Calculated properties

When the reaction MoOCl4 → MoOCl3* + Cl* at a full inhibitor layer of butanethiol (bound by BuSH → C4H9S* + ½ H2; 6.1 per nm²) on bare W(110) slab (lateral cell area 1.48 nm², under 10 Pa of gas) is calculated with transition-state theory on optB88-vdW//r2SCAN+rVV10 (remark: not checked against measurements; each molecule is taken to wait as the bound ion; from a constrained structure, not a true saddle; the adsorbed precursor is ionized, so this holds only at about one per cell; the inhibitors move aside, over an unknown barrier; the top may be a constrained point on the way into the layer; with estimated vibrations), the Arrhenius parameter Ea for the rate constant from the adsorbed state at 400 °C is 2.80 eV, the log10 of the first-order rate constant for reaction of the adsorbed species, in s⁻¹, at 400 °C is -8.8 and the log10 of the forward rate per site in s⁻¹ at 400 °C, ignoring the reverse reaction is -9.4.